crystal, case, theory, remark, result
SiClI2 adsorbed on Si-terminated NiSi2(111), -, rev-vdW-DF2, -, nearest-neighbour distance from adsorbate Si to surface Si 2.36 angstrom; Cl–Si bond length in the adsorbate 2.08 angstrom; Si–I bond length in the adsorbate 2.48 angstrom
SiH3 adsorbed on Si-terminated CoSi2(111) precovered with 16.1 Si per nm², 1.12 nm² cell, rev-vdW-DF2, -, nearest-neighbour distance from adsorbate Si to surface Si 2.36 angstrom; Si–H bond length in the adsorbate 1.49 angstrom
SiHCl adsorbed on Si-terminated ZrSi2(021) (axes c < a < b), -, rev-vdW-DF2, "some starts fell apart, so it may be short-lived", nearest-neighbour distance from adsorbate Si to surface Si 2.41 angstrom; nearest surface Zr distance from adsorbate Si 3.31 angstrom; Si–H bond length in the adsorbate 1.50 angstrom; Si–Cl bond length in the adsorbate 2.11 angstrom
SiHBr₂ adsorbed on Si-terminated t-WSi₂(112), -, rev-vdW-DF2, "some starts fell apart, so it may be short-lived", nearest-neighbour distance from adsorbate Si to surface Si 2.34 angstrom; Br–Si bond length in the adsorbate 2.25 angstrom; Si–H bond length in the adsorbate 1.49 angstrom